Calculated properties

| Compound | System | Functional | Z*(Ti), mean [e] | Z*(Zr), mean [e] | Z*(Hf), mean [e] | Z*(O), mean [e] |
|---|---|---|---|---|---|---|
| tetragonal (P42/nmc) Hf0.25Zr0.75O2 doped with 3.12 at.% Ti (cation basis) | fully relaxed, single Zr24Hf7TiO64 SQS | r²SCAN+rVV10 | 5.01 | 5.43 | 5.37 | -2.70 |